With optB88-vdW//rev-vdW-DF2, we obtain for *CH$_{3}$CH$_{2}$CHC → *CH$_{3}$CHCHC + *H over Ru(10$\bar{1}$1) (remark: not checked against measurements) a reaction energy (each species adsorbed separately) of -0.41 eV.
Calculations on the elementary step *MoO(N(CH$_{3}$)$_{2}$) → *MoO + *N(CH$_{3}$)$_{2}$ on the (321) surface of molybdenum with RPBE//rev-vdW-DF2 (remark: this method puts whole depositions too far uphill) yield a reaction energy (each species adsorbed separately) of -0.71 eV.
Calculations on scission of chemisorbed NH into adsorbed H and N on C54-TiSi$_{2}$(111) terminated by Si with optB88-vdW//rev-vdW-DF2 (remark: not checked against measurements) yield a reaction energy (each species adsorbed separately) of -0.20 eV.
Calculations on the reaction O-H* + RuCpEt(CO)2 → O-RuEt(CO)2* + CpH (RuCpEt(CO)2 = dicarbonyl(cyclopentadienyl)(ethyl)ruthenium) on methylated amorphous SiO2 (a model of SiOCH), with 2.8 Si-CH3 and 1.4 OH per nm² (1.45 nm² cell) with ωB97M-V//r2SCAN+rVV10 (remark: not checked against measurements; one patch of a glass that a learned potential made; the slab may have a lower form) yield a reaction energy (from the separated reactants to the adsorbed products) of 0.31 eV, a reaction energy (from the separated reactants to the separated products) of 1.43 eV and a desorption energy of the gaseous product of 1.12 eV.
Calculations on the reaction Si-H + HF → Si-F + H2 of one molecule with one Si-H bond in Si-rich a-SiN:H with 13 at.% H (Si$_{52}$N$_{56}$H$_{16}$ model) (single representative site, d(Si–H) = 1.48 Å, attacked Si coordination: 1 H + 3 N, leaving H coordination: 1 Si) with r2SCAN on r2SCAN+rVV10 geometries (remark: the same calculation in r2SCAN+rVV10 missed its lab check on reaction energies; the glass is a bond-switching model) yield a reaction energy (from the free gas and the empty glass, with the by-product removed to the gas, negative if favourable) of -1.47 eV.
With optB88-vdW//rev-vdW-DF2, we obtain for the elementary step Al(C$_{2}$H$_{5}$)$_{3}$Cl* + Ti(CH$_{3}$)Cl$_{2}$* → Al(C$_{2}$H$_{5}$)$_{2}$Cl* + Ti(C$_{2}$H$_{5}$)(CH$_{3}$)Cl$_{2}$* on Al-terminated Al$_{3}$Ti(110) (remark: this method puts whole depositions too far uphill) a reaction energy (each species adsorbed separately) of -0.47 eV.
With rev-vdW-DF2//r2SCAN+rVV10, we obtain for the reaction Cl* + H* → HCl(g) (recombinative desorption) at an adatom and the nearest rest atom (Si-Cl and Si-H) on otherwise clean Si(111)-2x2 adatom structure (surface supercell of 1.54 nm²) (remark: not checked against measurements) a reaction energy (to the separated products) of 2.42 eV, a reaction energy (to the adsorbed products, before desorption) of 2.04 eV and a desorption energy of the gaseous product of 0.38 eV.
With optB88-vdW//rev-vdW-DF2, we obtain for the reaction Ta(CH3NCH2)(N(CH3)2)* → Ta(N(CH3)2)* + CH3NCH2* on N-terminated ε-TaN(10-11) (remark: this method puts whole depositions too far uphill) a reaction energy (each species adsorbed separately) of 0.00 eV.
With rev-vdW-DF2//r2SCAN+rVV10, we obtain for the reaction HfI4 → HfI3* + I* at a full inhibitor layer of bis(dimethylamino)dimethylsilane (bound by SiMe2(NMe2)2 → SiC4H12N* + C2H6N*; 1.3 per nm²) on bare W(110) (1.48 nm² cell) (remark: not checked against measurements; the inhibitors move aside, over an unknown barrier) a reaction energy (from the separated reactants to the adsorbed products) of -0.99 eV.
Calculations on decomposition of adsorbed CF$_{2}$C(O)CC(CF$_{3}$)O to adsorbed CC(CF$_{3}$)O and adsorbed CF$_{2}$CO on the Rh(211) surface with RPBE//rev-vdW-DF2 (remark: not checked against measurements) yield a reaction energy (each species adsorbed separately) of -0.52 eV.
With RPBE//rev-vdW-DF2, we obtain for the bond scission of adsorbed AlH(CH$_{3}$)Cl that gives AlHCl* and CH$_{3}$* on the Al-terminated (100) surface of RuAl (remark: this method puts whole depositions too far uphill) a reaction energy (each species adsorbed separately) of 0.50 eV.
Calculations on the dissociation of adsorbed CH$_{3}$N into adsorbed CH$_{3}$ and adsorbed N on the Ru/Si-terminated (110) surface of CsCl-type RuSi with RPBE//rev-vdW-DF2 (remark: not checked against measurements) yield a reaction energy (each species adsorbed separately) of 0.77 eV.
Calculations on the reaction O-H* + HfCpCl3 → O-HfCl3* + CpH (HfCpCl3 = trichloro(cyclopentadienyl)hafnium) on amorphous WO3 with 4.1 OH per nm² (a model of tungsten's native oxide) (1.46 nm² cell) with optB88-vdW//r2SCAN+rVV10 (remark: not checked against measurements; one patch of a glass that a learned potential made) yield a reaction energy (from the separated reactants to the adsorbed products) of -1.33 eV, a reaction energy (from the separated reactants to the separated products) of -0.79 eV and a desorption energy of the gaseous product of 0.54 eV.
Calculations on the elementary step C$_{2}$H$_{5}$* → CH$_{3}$CH* + H* at the Al/Ir-terminated (110) surface of IrAl with rev-vdW-DF2 (remark: not checked against measurements) yield a reaction energy (each species adsorbed separately) of -0.12 eV.
With optB88-vdW//r2SCAN+rVV10, we obtain for the reaction [C4H3S]* + Ru(tmm)(CO)3 → [C4H3S]Ru(tmm)(CO)2* + CO (Ru(tmm)(CO)3 = tricarbonyl(trimethylenemethane)ruthenium) at a full inhibitor layer of thiophene (bound by thiophene → C4H3S* + ½ H2; 3.9 per nm²), less one molecule per cell, on clean TiN(100) (supercell area of 1.78 nm²) (remark: not checked against measurements; other bonds change too) a reaction energy (from the separated reactants to the adsorbed products) of -0.09 eV and a reaction energy (from the separated reactants to the separated products) of 0.36 eV.
Calculations on the reaction Cl* + H* → HCl(g) (recombinative desorption; both atoms leave one Ge atom) with both atoms from the first of two neighbouring top atoms that aren't dimerised (GeH-Cl and GeH-H) on otherwise H-covered Ge(001)-2×1, strained by −3.0% in its plane (2.41 nm² cell) with HSE06-D3(BJ)//r2SCAN+rVV10 (remark: not checked against measurements) yield a reaction energy (to the separated products) of 1.44 eV, a reaction energy (to the adsorbed products, before desorption) of 1.17 eV and a desorption energy of the gaseous product of 0.27 eV.
With RPBE//rev-vdW-DF2, we obtain for the reaction Sc(C2H5)Br2* → Sc(C2H4)Br2* + H* on Al/Sc-terminated Al3Sc(111) (remark: this method puts whole depositions too far uphill) a reaction energy (each species adsorbed separately) of 0.27 eV.
Calculations on the reaction (Cp)* → CHCHCHCHCH* on Ni/Si-terminated NiSi(111) with r2SCAN+rVV10//rev-vdW-DF2 (remark: not checked against measurements) yield a reaction energy (each species adsorbed separately) of 0.36 eV.
With rev-vdW-DF2, we obtain for decomposition of adsorbed CH$_{3}$N(CH$_{2}$)CHO to adsorbed CH$_{3}$NCHO and adsorbed CH$_{2}$ on the Cu(111) surface (remark: not checked against measurements) a reaction energy (each species adsorbed separately) of 0.39 eV.
With optB88-vdW//rev-vdW-DF2, we obtain for the reaction MoO2Cl2* + Si* → MoO2Cl* + SiCl* on Mo/Si-terminated tetragonal MoSi2(110) (remark: this method puts whole depositions too far uphill) a reaction energy (each species adsorbed separately) of 0.53 eV.
With optB88-vdW//rev-vdW-DF2, we obtain for the reaction HCHO* → CH2* + O* on Si-terminated Mo3Si(110) (remark: not checked against measurements) a reaction energy (each species adsorbed separately) of -0.84 eV.
Calculations on the reaction O-H* + Hf(NMe2)4 → O-Hf(NMe2)3* + HNMe2 (Hf(NMe2)4 = tetrakis(dimethylamido)hafnium) at a full inhibitor layer of (dimethylamino)trimethylsilane (bound by SiMe3(NMe2) + H* → SiC3H9* + C2H7N; 2.5 per nm²), less one molecule per cell, on a-HfO$_{2}$ with an OH site density of 6.7 sites/nm² (supercell area of 1.19 nm²) with ωB97M-V//r2SCAN+rVV10 (remark: not checked against measurements; one patch of a glass that a learned potential made) yield a reaction energy (from the separated reactants to the adsorbed products) of -1.91 eV and a reaction energy (from the separated reactants to the separated products) of -1.66 eV.
Calculations on the dissociation of SiH$_{2}$OC(CH$_{3}$)(CHC(CH$_{3}$)(O))* into acac* and SiH$_{2}$* on Si-terminated RhSi(011) (MnP structure, b < a < c setting) (acac: acetylacetonate) with optB88-vdW//rev-vdW-DF2 (remark: not checked against measurements) yield a reaction energy (each species adsorbed separately) of 0.82 eV.
With RPBE//rev-vdW-DF2, we obtain for the elementary step CH$_{4}$* → CH$_{3}$* + H* at the Al/Ni-terminated (110) surface of NiAl (remark: not checked against measurements) a reaction energy (each species adsorbed separately) of 1.03 eV.
With r2SCAN+rVV10, we obtain for the reaction EtI → I* + C2H5* (EtI = iodoethane) on a-Al$_{2}$O$_{3}$ with an OH site density of 7.2 sites/nm² (supercell area of 1.11 nm²) (remark: not checked against measurements; one patch of a glass that a learned potential made; other bonds change too; the slab has a lower form) a reaction energy (from the separated reactants to the adsorbed products, with the surface annealed) of -0.35 eV.
With RPBE//rev-vdW-DF2, we obtain for the reaction Ir(Me-amd)(CO)* → Ir(Me-amd)* + CO* on Ir(111) (Me-amd: N,N'-dimethylacetamidinate) (remark: this method puts whole depositions too far uphill) a reaction energy (each species adsorbed separately) of -0.70 eV.
With rev-vdW-DF2//r2SCAN+rVV10, we obtain for the reaction O-H* + Ru(acac)3 → O-Ru(acac)2* + Hacac (Ru(acac)3 = tris(acetylacetonato)ruthenium) on amorphous MoO3 with 4.1 OH per nm² (a model of molybdenum's native oxide) (1.46 nm² cell) (remark: not checked against measurements; one patch of a glass that a learned potential made) a reaction energy (from the separated reactants to the separated products) of -1.03 eV.
With rev-vdW-DF2//r2SCAN+rVV10, we obtain for the etch step (*Si)2(*SiCl)GeCl → the surface without it + GeCl2(g) (GeCl2 leaving, with its neighbour's Cl) on Si$_{0.5}$Ge$_{0.5}$(100)-(2×1) slab with every dimer atom bonded to a single Cl (bonded neighbors of one Ge in the initial state: Cl (2.16 Å), Si (2.40 Å), Si (2.41 Å), Si (2.46 Å), lateral cell area 1.22 nm²) (remark: not checked against measurements; one random arrangement of the alloy) a reaction energy (to the separated products, at the best site found) of 4.16 eV.
With r2SCAN+rVV10, we obtain for the reaction Sn (second layer) + Si (top layer) → Sn (top layer) + Si (second layer) (direct exchange between the top two layers; the two bonded atoms swap places directly, with no adatom or vacancy to help) on H-terminated Si(001)-(2×1) (surface supercell of 2.36 nm²) (remark: not checked against measurements) a reaction energy of 0.04 eV.
With r2SCAN+rVV10//rev-vdW-DF2, we obtain for the decomposition AlCl4* → AlCl3* + Cl* over Al-terminated γ-TiAl(110) (remark: this method puts whole depositions too far uphill; the slab's lower magnetic state isn't used) a reaction energy (each species adsorbed separately) of -0.25 eV.
Calculations on the dissociation of SiH$_{2}$OCH(CH$_{2}$N(CH$_{3}$)$_{2}$)(CH$_{3}$)* into dmap* and SiH$_{2}$* on the Ni(111) surface (dmap: 1-dimethylamino-2-propoxide) with r2SCAN+rVV10//rev-vdW-DF2 (remark: not checked against measurements) yield a reaction energy (each species adsorbed separately) of -0.08 eV.
Calculations on the reaction Al(C2H5)2(acac)* → Al(C2H5)(acac)* + C2H5* on Al/Rh-terminated RhAl(110) (acac: acetylacetonate) with r2SCAN+rVV10//rev-vdW-DF2 (remark: this method puts whole depositions too far uphill) yield a reaction energy (each species adsorbed separately) of -0.36 eV.